{"formula": "cubic BAs", "sg": "F-43m", "case": "interstitial Pd, in the lowest form on its migration path", "xc": "GGA-PBEsol", "remark": "not checked against measurements", "lowest principal value of the elastic dipole (positive if it expands the crystal) (charge 0) [eV]": 13.3, "middle principal value of the elastic dipole (positive if it expands the crystal) (charge 0) [eV]": 17.8, "highest principal value of the elastic dipole (positive if it expands the crystal) (charge 0) [eV]": 17.8}